crystal	symmetry	case	theory	result
spinel Y₂CdS₄	-	-3% (001) biaxial strain	PET-OMat-S (machine-learned potential)	mean atomic volume 25.0 Å^3/atom
tetragonal Pt₅InP	P4/mmm	+1% biaxial strain in (110), no Poisson relaxation	WC	near-Fermi-level density of states (DOS, window half-width ≈ 0.2 eV) 0.208 states/eV per atom
Mn3Fe3Sn2	P-6m2	-	PET-OMat-S (machine-learned potential)	elastic stiffness constant C44 53.00 GPa; Poisson's ratio (Hill) 0.121; longitudinal wave velocity of the polycrystalline aggregate 3.969 km s⁻¹; transverse sound velocity v_t of the polycrystalline aggregate 2.606 km s⁻¹; Debye temperature from elastic constants 350.6 K
orthorhombic BaZn₂	Imma	-3% (001) biaxial strain	PBE	longest Ba–X distance (X = first-shell neighbor) 4.458 Å